Calculated properties

When gaseous CH2CHOH (10 Pa in 100 Pa N2) is calculated with unimolecular rate theory on CCSD(T)//PBE0-D3(BJ) (remark: the same calculation in ωB97M-V missed its lab check on main-group rates; faster routes may be missing), the lg(k/s⁻¹) at 100 °C, total for one-step unimolecular decomposition is -32.7, the lg(k/s⁻¹) at 200 °C, total for one-step unimolecular decomposition is -22.7, the lg(k/s⁻¹) at 300 °C, total for one-step unimolecular decomposition is -16.1, the lg(k/s⁻¹) at 400 °C, total for one-step unimolecular decomposition is -11.5 and the temperature at which the overall one-step unimolecular dissociation rate reaches 0.01 s⁻¹ is 800 °C.
When the gas-phase dissociative ionization e⁻ + Ge(OMe) → Ge⁺ + OCH3 + 2 e⁻ is calculated with PBE0-D3(BJ)//ωB97X-D3(BJ) (remark: not checked against measurements), the Eth (thermochemical, 0 K) is 11.37 eV.
We ran rev-vdW-DF2//r²SCAN+rVV10 on W(NtBu)2(NMe2)2 adsorbed on Si(100)-(2×1), with one OH and one H on each dimer, and every OH on the same side of the row (coverage 0.42 per nm², intact) (remark: not checked against measurements) and found that its E_slab+ads − E_slab − E_ads,free is -0.84 eV.
We ran HSE06 ΔSCF on r²SCAN geometries on an O atom (of a hydroxyl; neighbours Zn at 2.04 Å (which has 4 O), In at 2.23 Å (5 O), In at 2.41 Å (4 O); H at 0.984 Å; 0.98 Å from the defect) at interstitial H (charge -1; as a hydroxyl; nearest metals Zn at 2.6 Å, In at 2.7 Å, In at 2.7 Å, Zn at 2.9 Å and In at 2.9 Å) in In-Ga-Zn oxide (amorphous, 2:1:2 metal atomic ratio) (remark: a learned potential made the glass; it may ionize in a larger cell; metals trap two of the electrons, and in HSE06 such forms are almost never as stable as charge +1; without the cell's charged background, about 0.2 eV higher per unit of positive charge) and found that its O 1s core-level binding energy shift relative to the O average in the defect-free film is 0.92 eV.
We ran r²SCAN+rVV10 on a free-standing (10-10) film of 7 cation layers cut from wurtzite (P63mc) GaN (bare) (remark: not checked against measurements) and found that its interlayer spacing between cation layers 1 and 2 (numbered from the surface, averaged over both faces) is 2.681 Å, its interlayer spacing between cation layers 2 and 3 (numbered from the surface, averaged over both faces) is 2.742 Å and its interlayer spacing between cation layers 3 and 4 (numbered from the surface, averaged over both faces) is 2.750 Å.
When Sr-doped m-HfO2 (P21/c), 3.12 cat% Sr, with 1.56% compensating O vacancies (-1% biaxial strain relative to the polar phase's (111) plane, lowest-energy orientation for this phase, one Hf31SrO63 SQS cell) is calculated with r²SCAN+rVV10 (remark: the monoclinic phase is strongly distorted), the effective CN of Sr is 5.9, the mean bond length at Sr sites is 2.399 Å, the effective CN of Hf is 6.2, the mean bond length at Hf sites is 2.109 Å, the effective CN of O is 3.2 and the mean bond length at O sites is 2.115 Å.
We ran transition-state theory on rev-vdW-DF2//r²SCAN+rVV10 on the etch step *CoCl2 + *Cl → CoCl3(g) (the Co is an adatom, and takes Cl from the terrace) on Co(0001) with a terrace Cl coverage of 1.2 nm⁻² (lateral cell area of 0.84 nm²) (remark: not checked against measurements; a higher saddle may lie on the way; the products lie above the transition state; the saddle may be that of another motion) and found that its log10 of the rate coefficient for barrier crossing in s⁻¹ at 25 °C is 5.2, its log10 of the rate coefficient for barrier crossing in s⁻¹ at 250 °C is 8.5 and its log10 of the rate coefficient for barrier crossing in s⁻¹ at 600 °C is 10.3.
When the net ALD reaction Mo(CO)6(g) + 2 SiH3N(CH3)2(g) → MoSi2(s) + 2 H2(g) + 6 CO(g) + 2 HN(CH3)2(g) is calculated with ωB97M(2) with measured sublimation enthalpies and rev-vdW-DF2's formation energy of the solid (remark: the same calculation in ωB97M-V missed its lab check), the heat of reaction at 298 K (ΔH) is 1.94 eV.
We ran rev-vdW-DF2 on AlCl2 adsorbed on Ru(0001) (remark: this method missed its lab check; some starts fell apart, so it may be short-lived) and found that its E_form (ref. Al(s), HCl(g), H2(g)) is -3.95 eV.
When a F_Sb center in zinc-blende GaSb (neutral, off-site F, vacancy–interstitial-like, defect concentration 1×10²⁰ cm⁻³) is calculated with PBEsol (partly with r²SCAN force constants) + T-matrix and Boltzmann transport (remark: the same calculation in r2SCAN missed its lab check; from a small supercell, whose images affect the defect strongly; the host's gap nearly or wholly closes in this functional; sensitive to a small gap between the defect's levels), the avg. phonon-defect scattering rate (ΔIFC only, f = 0.5 THz) is 0.59 ns⁻¹, the avg. phonon-defect scattering rate (ΔIFC only, f = 1 THz) is 44 ns⁻¹, the avg. phonon-defect scattering rate (ΔIFC only, f = 1.5 THz) is 84 ns⁻¹, the avg. phonon-defect scattering rate (ΔIFC only, f = 2 THz) is 99 ns⁻¹ and the avg. phonon-defect scattering rate (ΔIFC only, f = 3 THz) is 110 ns⁻¹.
We ran PBEsol on r²SCAN geometries on the mean line of the regular Mo atoms inside the electrode in a stack of Mo(110)–amorphous Al2O3–Mo(110) junction with O added at an areal density of 6.2 nm⁻² (remark: one small model of the interface; the stack has a lower, rebuilt form) and found that its site-to-site standard deviation of the initial-state Mo 3d binding energy shift is 0.01 eV.
We ran rev-vdW-DF2 on r²SCAN+rVV10 geometries on single Zr atom on suspended monolayer h-BN with a six-atom nanopore (one ring missing), 6 rim atoms each saturated by one H (remark: not checked against measurements) and found that its barrier to cross the sheet from its landing position is 0.24 eV.
When the H_i–B_Si center in β-Si3N4 (P6_3/m) (spin magnetic moments of 1 and 0 μB in charge states -1 and -2, respectively, metastable in charge state -1) is calculated with HSE06 + one-dimensional multiphonon theory (remark: it has rearranged away from the named sites; one charge is never the lowest (negative U); the pair isn't bound at some charges; the carrier changes its orbital on the way; from an extrapolated curve; other routes probably dominate; such values missed their lab check badly, and real capture can be far faster), the direct nonradiative multiphonon hole capture cross section at T = 300 K, initial charge state -2 is 3.9e-16 cm², the direct nonradiative multiphonon hole capture cross section at T = 150 K, initial charge state -2 is 6.2e-16 cm², the direct nonradiative multiphonon hole capture cross section at T = 450 K, initial charge state -2 is 4.2e-16 cm², the direct multiphonon rate coefficient for hole capture at T = 300 K into the defect with initial charge q = -2 is 4.5e-09 cm³/s and the Ea(σp) near 300 K, q = -2 before capture is -0.01 eV.
We ran LAK on r²SCAN geometries on an O atom (neighbours Zn at 1.97 Å (which has 4 O), In at 2.07 Å (5 O), In at 2.21 Å (6 O); 2.57 Å from the defect) at interstitial H (charge 0; as H on metal; nearest metals Zn at 1.7 Å, Zn at 1.8 Å, In at 3.0 Å, Zn at 3.1 Å and Ga at 3.5 Å) in a-InGaZnO4 at a low density of 5.24 g/cm³ (remark: a learned potential made the glass; the structure isn't a minimum in HSE06; this form is never the stable one in HSE06) and found that its s-like net spin within the atom's PAW radius is 0.003 electrons and its p component of the local spin magnetization in the PAW sphere is 0.063 electrons.
When substitutional W at the In site with added H near the interface between amorphous Al2O3 and bixbyite In2O3(001) (depth into In2O3 (bixbyite) from interface 1: 3.7 Å) is calculated with r2SCAN (remark: one site in one model; the passivant doesn't stay bonded at the defect; not checked against measurements), the binding energy (positive if bound) relative to interstitial H 7.3 Å into the bixbyite In2O3 (Fermi level at the VBM of bixbyite In2O3) is -0.79 eV, the binding energy (positive if bound) relative to interstitial H 7.3 Å into the bixbyite In2O3 (Fermi level at mid-gap of bixbyite In2O3) is -0.79 eV and the binding energy (positive if bound) relative to interstitial H 7.3 Å into the bixbyite In2O3 (Fermi level at the CBM of bixbyite In2O3) is -0.61 eV.
When the (310) surface of PtAl2 (Fm-3m) is calculated with RPBE//rev-vdW-DF2 (remark: not checked against measurements), the γ_surf is 1.5 J/m².
When the gas-phase dissociative electron attachment e⁻ + Hf(tBu)(OMe)3 → Hf(OMe)3 + tBu⁻ is calculated with PBE0-D3(BJ)//ωB97X-D3(BJ) (remark: not checked against measurements), the Eth (thermochemical, 0 K) is 2.98 eV.
When the reaction RhCl* → Rh* + Cl* on Rh(211) precovered with 7.5 O per nm² (1.07 nm² cell) is calculated with r²SCAN+rVV10//rev-vdW-DF2 (remark: the same calculation in rev-vdW-DF2 missed its lab check on clean surfaces' barriers; the barrier may be far too high, as the path may not begin at the reactant's lowest pose; the surface itself rearranges; the layer rearranges into a higher form than its reference, and a lower one may exist; the slab's lower magnetic state isn't used), the ETS − E(separately adsorbed products) is 0.49 eV and the transition-state energy relative to that on the clean surface, both referenced to the gas phase is 1.26 eV.
We ran r2SCAN on a zb-GaN supercell whose cation sublattice is 8.33% magnesium and whose anion sublattice is 8.33% oxygen (no applied stress, one SQS realization with cell contents Ga44Mg4N44O4) (remark: not checked against measurements) and found that its a lattice parameter is 4.510 Å.
We ran rev-vdW-DF2//r²SCAN+rVV10 on the etch step (*O)Si(CH3)3 + H2O(g) → (*O)Si(CH3)2(OH) + CH4(g) (H2O replacing CH3) on trimethylsilylated α-cristobalite SiO2(101) with 2.4 OSiMe3 and 2.4 OH per nm² (lateral cell area of 1.63 nm²) (remark: not checked against measurements) and found that its binding energy of the reactant on the surface before reaction (negative if bound) is -0.74 eV, its ΔE (separated reactants → separated products) is -1.58 eV and its energy of the adsorbed products relative to the separated reactants, before desorption is -1.45 eV.
We ran ωB97M-V/SMD//B3LYP-D4 on the second intermediate in the aqueous cleavage of the Si-N bond of Si(OPO(OH)2)(OH)2-NHSiH3 (a cluster model of nitride in phosphoric acid) by acid hydrolysis with H3O⁺ (3 further explicit waters, etchant at 1 mol/L, associative path; at this point: adduct) and found that its Wiberg bond order (WBO) of the silicon–nitrogen bond to the leaving group is 0.42, its intrinsic atomic orbital (IAO) charge on the Si center is 1.86 e and its IAO atomic charge on the departing N atom is -0.93 e.
When the initial uptake of tetrakis(tert-butoxo)hafnium after the inhibitor aniline (100 Pa; a full layer wherever it stays) on bare Cu(111) versus amorphous Si3N4 with 4.3 NH2 and 4.3 NH per nm² (precursor at 10 Pa) is calculated with transition-state theory on rev-vdW-DF2//r²SCAN+rVV10 (no better than guessing on published processes) (remark: this method missed its lab check on sticking probabilities; first steps on ideal surfaces, not a film's selectivity; one patch of a glass that a learned potential made; the slab has a lower form; this approach missed its lab check on selectivity; uptake on Cu(111) is rough), the decadic logarithm of the uptake rate ratio r(Cu(111))/r(Si3N4) at 150 °C is -2.0.
When gaseous SeH(OtBu) (name: (tert-butoxo)hydridoselenium) is calculated with binary-encounter-Bethe (BEB) theory on Hartree-Fock orbitals with an ωB97M-V threshold (remark: not checked against measurements), the Maxwellian electron-impact ionization rate coefficient at Te = 2 eV is 4.3e-16 m³/s, the Maxwellian electron-impact ionization rate coefficient at Te = 3 eV is 3.2e-15 m³/s, the Maxwellian electron-impact ionization rate coefficient at Te = 5 eV is 2e-14 m³/s and the Maxwellian electron-impact ionization rate coefficient at Te = 10 eV is 1.1e-13 m³/s.
We ran r²SCAN-D4/SMD//B3LYP-D4 on the aqueous cleavage of the Si-N bond of Si(NH2)3-NHSiH3 (a cluster model of silicon nitride) by H3PO4 (3 further explicit waters, etchant at 1 mol/L, associative path) (remark: this method missed its lab check) and found that its Gibbs free energy of the third intermediate (adduct) relative to the separated reactants at 25 °C is -39.5 kJ/mol, its Gibbs free energy change at 25 °C from the separated reactants to transition state 4 (in which 2 H transfers occur) is -35.4 kJ/mol, its ΔG for forming the fourth intermediate, an adduct, from the isolated reactants at 25 °C is -54.8 kJ/mol, its Gibbs energy at 25 °C of the fifth transition state, in which the silicon–nitrogen bond breaks, measured from the separate reactants is -33.5 kJ/mol and its G_rel of the product complex (25 °C, reference: infinitely separated reactants) is -102.7 kJ/mol.
We ran rev-vdW-DF2 on SiH4 adsorbed on silicon-terminated CoSi2(111) after deposition of 16.1 at./nm² of silicon (simulation cell of 1.12 nm² in the surface plane) and found that its intra-adsorbate Si–H bond length is 1.49 Å.
We ran r²SCAN+rVV10 on Be dopant on the Al sublattice at the (21-30)-plane 180° domain wall in wurtzite AlN (IDB* wall with one kink per 2.5 unit cells, moving by kink propagation, q = -1, wall area per defect 82 Å²) (remark: not checked against measurements) and found that its domain-wall motion barrier without the defect, for the same wall area is 1.025 eV.
We ran LDA on r²SCAN+rVV10 geometries on a polar o-phase (Pca21) HfO2 (100) film with 2 layers of metal ions and vacuum on both sides (clean slab with relaxed in-plane lattice vectors, areas from the initial (as-cut) cell, polar axis along [001]) (remark: not checked against measurements) and found that its parent-crystal ΔE vs. bulk monoclinic (P21/c) is 48.6 meV per cation.
When AlH2Br adsorbed on the (110) facet of Al3Ta with Al as the terminating layer is calculated with detailed balance with unit sticking on RPBE//rev-vdW-DF2 (remark: the same calculation in rev-vdW-DF2 missed its lab check on binding energies), the log10 of the desorption rate constant in s⁻¹ at 200 °C is 0.4, the log10 of the desorption rate constant in s⁻¹ at 300 °C is 3.3 and the log10 of the desorption rate constant in s⁻¹ at 400 °C is 5.4.
We ran RPBE//rev-vdW-DF2 on the reaction SiBr2N(CH3)2* → N(CH3)2* + SiBr2* on Si-terminated C54-TiSi2(111) and found that its activation energy from the adsorbed reactant is 0.52 eV.
We ran ωB97M-V//ωB97X-D3(BJ) on gaseous LaO (name: lanthanum monoxide) (remark: not checked against measurements) and found that its ionisation energy (vertical) is 5.27 eV, its IE_ad is 5.11 eV and its vertical electron affinity is 1.02 eV.
When pseudomorphic Pd on bare c-TaN(100) is calculated with rev-vdW-DF2 (remark: the same calculation in r2SCAN+rVV10 missed its lab check on wetting; depends on the slab's thickness, as the crystal is unstable; includes a change of the substrate itself; a form with a torn or sheared substrate is lower; a soft, vacancy-free slab, unlike the real crystal; the slab's layers can slide, which moves energies by 0.2 eV), the ΔE per atom for adding monolayer 2 from unstrained bulk metal is -0.02 eV.
When an As_Al center in α-Al2O3 (R-3c) (charge +1, spin 1/2, about C3 symmetry, nucleus: Al with 6 O at 1.83 to 1.98 Å, 3.53 Å from the atom with the most spin, mean of 3 alike) is calculated with HSE06 (remark: this charge is never the stable one; the isotropic part lacks core polarization), the ²⁷Al isotropic hyperfine coupling constant is 1.24 MHz and the axial part b of the aluminum-27 hyperfine interaction (A∥ = A_iso + 2b) is 0.77 MHz.